## TaRhGe (Pnma)
r²SCAN results
magnetization M: 0.00 μB/atom

## FeSbS3 (Pm)
r2SCAN+rVV10 results
magnetization M: 0.00 μB/atom

## Fe$_{4}$O(BO$_{3}$)$_{3}$ (P1)
r2SCAN+U results
magnetization M: 0.06 μB/atom

## LiTlO$_{2}$ (I4$_{1}$/amd)
r²SCAN results
magnetization M: 0.00 μB/atom